1. Sc2MgGaN in P4/mmm: r2SCAN interband ε2 (0.5 eV) 34, interband ε2 (0.75 eV) 24, interband ε2 (1 eV) 16, interband ε2 (1.25 eV) 17, interband ε2 (1.5 eV) 16, interband ε2 (2 eV) 15
2. orthorhombic BaRhSn<sub>2</sub> in Cmcm, No. 63: r2SCAN nearest neighbours (Rh–Sn) 2.74 Å, nearest neighbours (Ba–Rh) 3.42 Å
3. monoclinic Sr<sub>2</sub>Rh<sub>2</sub>Zn<sub>3</sub> in C2/m, No. 12: r2SCAN mean Bader charge (Sr) 1.29 e, mean Bader charge (Rh) -1.14 e, mean Bader charge (Zn) -0.10 e
4. tetragonal VFePd<sub>6</sub> in P4/mmm, No. 123: r2SCAN mean Bader charge (V) 1.29 e, mean Bader charge (Fe) 0.83 e, mean Bader charge (Pd) -0.35 e